DFT results

The reaction Ru(EtCp)2 → C14H17Ru* + H* (by C-H scission; Ru(EtCp)2 = bis(ethylcyclopentadienyl)ruthenium) at a full inhibitor layer of 1-hexene (bound by BuCHCH2 → C6H11* + ½ H2; 4.4 per nm²), less one molecule per cell, on bare Ru(0001) (1.57 nm² cell) was studied in r2SCAN+rVV10 (remark: an unconfirmed saddle), where its dTS(C–H), reacting atoms equals 1.58 Å, its dTS(H–Ru), reacting atoms equals 1.70 Å and its dTS(C–Ru), reacting atoms equals 2.30 Å.